Computed values

B2H6 on an unpassivated Si(100) wafer surface, p(2×2) with buckled dimers, intact molecule, surface coverage 0.85 nm^-2 by RPBE-D3//r2SCAN+rVV10 (remark: the same calculation in r2SCAN+rVV10 missed its lab check; at best metastable, as a reacted form is lower in r2SCAN+rVV10) -> ΔE_ads (negative means binding) -0.32 eV